First-principles data

With HSEsol, we obtain for a substitutional vanadium impurity at the Ge site in Hf3Ge2 (P4/mbm) (1-in-12 replacement) a density of states within about 0.4 eV of the Fermi energy of 0.463 states/eV per atom.